Crystal	Space group	System	Theory	Result
R-phase NiTi	P-3	uniaxial strain ∥ [0001]: +1%	MACE-MPA-0 (machine-learned potential)	strain energy per atom 0.391 meV atom⁻¹; uniaxial tensile stress (negative in compression) 0.924 GPa
Ba2TiSnS6	P4mm	-2.4% biaxial strain in the (001) plane	SevenNet-0 (machine-learned potential)	strain energy per atom 8.419 meV atom⁻¹; direction-averaged in-plane stress σ_ip (positive for tension) -2.134 GPa